Simulation summary

An O atom (neighbours Ga at 1.80 Å (which has 4 O), Zn at 1.96 Å (4 O), In at 2.13 Å (5 O); 3.04 Å from the defect) at interstitial H (charge -1; as H on metal; nearest metals In at 1.7 Å, Ga at 2.5 Å, Ga at 3.1 Å, Ga at 3.1 Å and In at 3.2 Å) in amorphous indium gallium zinc oxide with an atomic ratio of In:Ga:Zn = 1:2:1 was studied in LAK on r2SCAN geometries (remark: such values missed their lab check; a learned potential made the glass; usually not the lowest form at this charge), where its quadrupole coupling C_Q of ¹⁷O equals -3.71 MHz and its field-gradient asymmetry η equals 0.71.
An O atom (bonded to 2 Ga and 1 Zn; 3.95 Å from the defect) at an O vacancy (charge +2; the missing O was bonded to 2 Ga and 2 Zn; nearest metals Ga at 2.2 Å, Ga at 2.4 Å, Zn at 2.5 Å, Zn at 2.8 Å and Ga at 3.4 Å) in gallium zinc oxide (amorphous, 5 Ga per 1 Zn) was studied in HSE06 on r2SCAN geometries (remark: such values missed their lab check; a learned potential made the glass), where its quadrupole coupling C_Q of ¹⁷O equals 5.41 MHz.
Within LAK on r2SCAN geometries, an O atom (bonded to 4 In; 2.93 Å from the defect) at an O vacancy holding one H (charge -1; as H on metal; the missing O was bonded to 3 In; nearest metals In at 1.7 Å, In at 2.3 Å, In at 2.5 Å, In at 3.0 Å and In at 3.0 Å) in indium zinc oxide (amorphous, 2 In per 1 Zn) (remark: such values missed their lab check; a learned potential made the glass; the structure isn't a minimum in HSE06; it may ionize in a larger cell; metals trap two of the electrons, and in HSE06 such forms are almost never as stable as charge +1) is found to have a quadrupole coupling C_Q of ¹⁷O of -2.67 MHz.
Within r2SCAN meta-GGA, an O atom (bonded to 3 Ga; 3.42 Å from the defect) at interstitial H (charge -1; as a hydroxyl; nearest metals In at 2.5 Å, Ga at 2.6 Å, Ga at 2.6 Å, In at 3.0 Å and Ga at 3.2 Å) in indium gallium oxide (amorphous, 1 In per 5 Ga) (remark: such values missed their lab check; a learned potential made the glass; metals trap two of the electrons, and in HSE06 such forms are almost never as stable as charge +1) is found to have a quadrupole coupling C_Q of ¹⁷O of 5.50 MHz and a field-gradient asymmetry η of 0.54.
An O atom (bonded to 1 In and 3 Zn at 1.94 to 2.20 Å) in indium zinc oxide (amorphous, 1 In per 2 Zn) (non-defective cell, melt-quench realization 6) was studied in LAK on r2SCAN geometries (remark: such values missed their lab check; a learned potential made the glass), where its quadrupole coupling C_Q of ¹⁷O equals 1.55 MHz.
Within r2SCAN with semicore states, an O atom (bonded to 1 In and 3 Zn at 1.96 to 2.18 Å) in indium zinc oxide (amorphous, 1 In per 3 Zn) (non-defective cell, melt-quench realization 7) (remark: such values missed their lab check; a learned potential made the glass) is found to have a quadrupole coupling C_Q of ¹⁷O of -2.19 MHz.
Within HSE06 on r2SCAN geometries, an O atom (bonded to 3 In and 1 Ga; to 2 In and 1 Ga without the defect; 2.60 Å from the defect) at interstitial H (charge -1; as H on metal; nearest metals In at 1.9 Å, In at 2.0 Å, Ga at 3.2 Å, Ga at 3.2 Å and In at 3.5 Å) in amorphous In-Ga oxide (In:Ga = 1:2) (remark: such values missed their lab check; a learned potential made the glass; usually not the lowest form at this charge; includes a lasting rearrangement of the glass) is found to have a quadrupole coupling C_Q of ¹⁷O of 2.09 MHz.
Within LAK on r2SCAN geometries, an O atom (bonded to 4 In at 2.12 to 2.31 Å) in indium zinc oxide (amorphous, 5 In per 1 Zn) (non-defective cell, melt-quench realization 7) (remark: such values missed their lab check; a learned potential made the glass) is found to have a quadrupole coupling C_Q of ¹⁷O of 2.62 MHz.
Within LAK on r2SCAN geometries, an O atom (bonded to 3 In; 2.93 Å from the defect) at an O vacancy holding one H (charge -1; as H on metal; the missing O was bonded to 2 In and 1 Ga; nearest metals In at 1.6 Å, In at 2.1 Å, Ga at 2.4 Å, Zn at 3.6 Å and In at 3.9 Å) in amorphous indium gallium zinc oxide with an atomic ratio of In:Ga:Zn = 10:1:1 (remark: such values missed their lab check; a learned potential made the glass; it may ionize in a larger cell; metals trap two of the electrons, and in HSE06 such forms are almost never as stable as charge +1) is found to have a quadrupole coupling C_Q of ¹⁷O of 5.20 MHz.
Within r2SCAN meta-GGA, an O atom (bonded to 3 Ga; 2.97 Å from the defect) at an O vacancy (charge 0; the missing O was bonded to 2 Ga and 1 Zn; nearest metals Ga at 1.5 Å, Ga at 1.7 Å, Ga at 3.5 Å, Ga at 3.6 Å and Zn at 3.6 Å) in gallium zinc oxide (amorphous, 1 Ga per 1 Zn) (remark: such values missed their lab check; a learned potential made the glass; includes a lasting rearrangement of the glass) is found to have a quadrupole coupling C_Q of ¹⁷O of 5.51 MHz and a field-gradient asymmetry η of 0.24.
Within LAK on r2SCAN geometries, an O atom (bonded to 2 Ga and 1 Zn; 3.14 Å from the defect) at interstitial H (charge -1; as H on metal; nearest metals Zn at 1.5 Å, Zn at 2.0 Å, Zn at 2.7 Å, Zn at 2.8 Å and Zn at 3.0 Å) in gallium zinc oxide (amorphous, 1 Ga per 5 Zn) (remark: such values missed their lab check; a learned potential made the glass; usually not the lowest form at this charge) is found to have a quadrupole coupling C_Q of ¹⁷O of 5.02 MHz.
Within LAK on r2SCAN geometries, an O atom (bonded to 1 In and 3 Zn at 1.93 to 2.12 Å) in amorphous In-Ga-Zn oxide (In:Ga:Zn = 1:3:6) (defect-free, quenched sample 7) (remark: such values missed their lab check; a learned potential made the glass) is found to have a quadrupole coupling C_Q of ¹⁷O of 0.82 MHz.
Within r2SCAN meta-GGA, an O atom (bonded to 2 Ga and 1 Zn; to 1 In and 2 Ga without the defect; 3.48 Å from the defect) at interstitial H (charge -1; as a hydroxyl; nearest metals Zn at 2.5 Å, In at 2.5 Å, Zn at 2.5 Å, In at 2.6 Å and Zn at 2.6 Å) in amorphous phase of InGaZnO4 (3 K/ps quench) (remark: such values missed their lab check; a learned potential made the glass; it may ionize in a larger cell; metals trap two of the electrons, and in HSE06 such forms are almost never as stable as charge +1; includes a lasting rearrangement of the glass) is found to have a quadrupole coupling C_Q of ¹⁷O of 5.28 MHz and a field-gradient asymmetry η of 0.70.
An O atom (neighbours Ga at 1.98 Å (which has 4 O), Zn at 2.11 Å (4 O), In at 2.12 Å (5 O), Ga at 2.22 Å (5 O); 2.39 Å from the defect) at an O vacancy (charge 0; the missing O was bonded to 3 In and 1 Ga; nearest metals In at 1.5 Å, Ga at 1.8 Å, In at 2.3 Å, In at 2.4 Å and Zn at 3.0 Å) in amorphous indium gallium zinc oxide with an atomic ratio of In:Ga:Zn = 3:1:2 was studied in r2SCAN meta-GGA (remark: such values missed their lab check; a learned potential made the glass; it may ionize in a larger cell), where its quadrupole coupling C_Q of ¹⁷O equals 3.51 MHz and its field-gradient asymmetry η equals 0.51.
Within LAK on r2SCAN geometries, an O atom (bonded to 1 In and 2 Ga; 2.59 Å from the defect) at an O vacancy holding one H (charge -1; as H on metal; the missing O was bonded to 1 In, 1 Ga and 1 Zn; nearest metals Zn at 1.9 Å, Ga at 1.9 Å, In at 2.2 Å, Ga at 3.2 Å and In at 3.7 Å) in amorphous In-Ga-Zn oxide (In:Ga:Zn = 3:2:1) (remark: such values missed their lab check; a learned potential made the glass; metals trap two of the electrons, and in HSE06 such forms are almost never as stable as charge +1) is found to have a quadrupole coupling C_Q of ¹⁷O of 5.08 MHz.
An O atom (bonded to 1 In and 2 Ga; 3.10 Å from the defect) at an O vacancy (charge +2; the missing O was bonded to 1 In and 2 Ga; nearest metals Ga at 1.9 Å, Ga at 2.1 Å, In at 2.4 Å, In at 3.4 Å and In at 3.6 Å) in indium gallium oxide (amorphous, 1 In per 1 Ga) was studied in HSE06 on r2SCAN geometries (remark: such values missed their lab check; a learned potential made the glass), where its quadrupole coupling C_Q of ¹⁷O equals 5.04 MHz.